K2NaYF6 in Fm-3m / DFT (r2SCAN) / density: 3.04 g/cm^3 / energy relative to competing phases: 50 meV atom⁻¹ / atomization energy per atom: 4.77 eV atom⁻¹
double perovskite Cs2TlAgCl6 / DFT (r2SCAN) / bulk modulus B: 31 GPa